Calculated properties

Compound	Symmetry	Case	Theory	Average DOS within approximately ±0.4 eV of the Fermi level [states/eV per atom]	Spin polarization around the Fermi energy [%]	Largest on-site spin moment [μ_B]
ZrCo4Au	F-43m	Al_{Co} center, 1-in-16 replacement	DFT-HSE06	0.305	4.06	2.096